formula  space group  system  theory  remark  result
TiAlN$_{2}$  I4$_{1}$/amd  Ir interstitial migration, alloy with an ordered atomic arrangement  r2SCAN meta-GGA  not checked against measurements  energy barrier for migration parallel to [100] 2.15 eV; activation energy for migration in three dimensions 2.39 eV; dissolution energy of Ir at the rate-limiting saddle point (reference: bulk iridium) 11.55 eV
molybdenum mononitride (MoN)  Pnma  Na interstitial migration, lattice constants b < c < a  RPBE on r2SCAN geometries  not checked against measurements; the perfect host can distort, which makes this less sure  energy barrier for migration parallel to [010] 2.01 eV; activation energy for migration in three dimensions 2.11 eV; dissolution energy of Na at the rate-limiting saddle point (reference: bulk sodium) 9.79 eV; E$_{int}$ − E$_{min}$, with E$_{int}$ for the true interstitial and E$_{min}$ for the lowest-energy form, on a host site 1.02 eV; diffusion barrier between interstitial sites, excluding paths that rest on a host atom's site 0.98 eV
RhAl  Pm-3m  Ca migration by the vacancy mechanism, on Rh's site, paired with a vacancy of Rh  PBEsol on r2SCAN geometries  not checked against measurements; an upper bound; activation energies built on it missed their lab check  activation energy for migration in three dimensions 3.60 eV; highest transition-state energy among the impurity hops, referenced to the ground-state impurity–vacancy complex 1.90 eV
Ni3Si  Pm-3m  Mg migration by the interstitial mechanism  RPBE on r2SCAN geometries  not checked against measurements  activation energy for migration in three dimensions 1.62 eV; dissolution energy of Mg at the rate-limiting saddle point (reference: bulk magnesium) 5.13 eV